DFT results

## bare Ru(0001) slab, reaction [C8H18O3P]H* + Ru(EtCp)2 → [C8H18O3P]Ru(EtCp)* + EtCpH (Ru(EtCp)2 = bis(ethylcyclopentadienyl)ruthenium) at a full inhibitor layer of octylphosphonic acid (bound by OctPO3H2 → PC8H18O3* + ½ H2; 5.7 per nm²), less one molecule per cell,, in-plane cell area 1.57 nm², pressure of the gas 10 Pa
transition-state theory on r2SCAN+rVV10 results
remark: not checked against measurements; a higher saddle may lie on the way; an inhibitor lifts off the surface, over an unknown barrier; an unconfirmed saddle; the reference layer relaxed to a lower form; with estimated vibrations
log10 of the prefactor of the reaction from the adsorbed state in s⁻¹ (250 °C): 12.8
log10 of the rate constant of the reaction from the adsorbed state in s⁻¹ (250 °C): -18.9

## bare W(110) slab, reaction Mo(NtBu)2(NMe2)2 → Mo(NtBu)(NMe2)2* + NtBu* (Mo(NtBu)2(NMe2)2 = bis(tert-butylimido)bis(dimethylamido)molybdenum) at a full inhibitor layer of aniline (bound by aniline → C6H6N* + ½ H2; 2.7 per nm²), in-plane cell area 1.48 nm², pressure of the gas 10 Pa
transition-state theory on r2SCAN+rVV10 results
remark: not checked against measurements; from a constrained structure, not a true saddle; with estimated vibrations
log10 of the prefactor of the reaction from the adsorbed state in s⁻¹ (250 °C): 9.2
log10 of the rate constant of the reaction from the adsorbed state in s⁻¹ (250 °C): -39.0

## amorphous SiO2 with 4.1 OH per nm², reaction O-H* + Ru(EtCp)(dmpd) → O-Ru(EtCp)* + Hdmpd (Ru(EtCp)(dmpd) = (2,4-dimethylpentadienyl)(ethylcyclopentadienyl)ruthenium) at a full inhibitor layer of (dimethylamino)trimethylsilane (bound by SiMe3(NMe2) + H* → SiC3H9* + C2H7N; 2.8 per nm²), less one molecule per cell,, 1.45 nm² cell, gas at 10 Pa
transition-state theory on r2SCAN+rVV10 results
remark: not checked against measurements; from a constrained structure, not a true saddle; one patch of a glass that a learned potential made; the slab has a lower form; the top may be a constrained point on the way into the layer; with estimated vibrations
log10 of the prefactor of the reaction from the adsorbed state in s⁻¹ (250 °C): 12.9
log10 of the rate constant of the reaction from the adsorbed state in s⁻¹ (250 °C): -3.6
log10 of the reverse rate constant in s⁻¹ (250 °C): 3.0
log10 of the reaction probability per collision (250 °C): -16.1

## bare Cu(111) slab, reaction [C4H9S]* + HfCp2Me2 → Me* + [C4H9S]Hf(C5H5)2Me (HfCp2Me2 = bis(cyclopentadienyl)dimethylhafnium) at a full inhibitor layer of butanethiol (bound by BuSH → C4H9S* + ½ H2; 6.1 per nm²), in-plane cell area 1.48 nm², pressure of the gas 10 Pa
transition-state theory on r2SCAN+rVV10 results
remark: not checked against measurements; a structure isn't fully relaxed; a surface atom is drawn up, over an unknown barrier; an inhibitor lifts off the surface, over an unknown barrier; from a constrained structure, not a true saddle; includes a rearrangement of the surface; with estimated vibrations
log10 of the prefactor of the reaction from the adsorbed state in s⁻¹ (250 °C): 12.0

## bare TiN(100), reaction LaCp3 → La(C5H5)2* + C5H5* (LaCp3 = tris(cyclopentadienyl)lanthanum) at a full inhibitor layer of aniline (bound by aniline → C6H6N* + ½ H2; 4.5 per nm²), 1.78 nm² cell, gas at 10 Pa
transition-state theory on r2SCAN+rVV10 results
remark: not checked against measurements; a surface atom is drawn up, over an unknown barrier; from a constrained structure, not a true saddle; its electronic state is in doubt; with estimated vibrations
log10 of the prefactor of the reaction from the adsorbed state in s⁻¹ (250 °C): 12.7
log10 of the rate constant of the reaction from the adsorbed state in s⁻¹ (250 °C): -62.9